DFT results

Al(Me-amd)(C2H5)2 adsorbed on Al-terminated Ni2Al3(10-11), Me-amd: N,N'-dimethylacetamidinate
functional: rev-vdW-DF2
d(N_ads–Al_surf), shortest: 2.01 angstrom
d(C_ads–Al_surf), shortest: 2.05 angstrom
length of the longest Al-C bond within the adsorbed species: 2.48 angstrom
longest carbon-carbon bond length in the adsorbate: 1.54 angstrom
aluminum–nitrogen bond length in the adsorbate: 1.98 angstrom
length of the longest C-N bond within the adsorbed species: 1.56 angstrom